1. Mn adatom on Re(0001): r²SCAN+rVV10 distance to the nearest Re atom (at the easiest hop's saddle) 2.55 Å, height above the clean surface's outermost atom (at the easiest hop's saddle) 2.12 Å, Bader charge (at the easiest hop's saddle) 0.52 e, magnitude of its Hirshfeld spin moment (at the easiest hop's saddle) 4.51 μB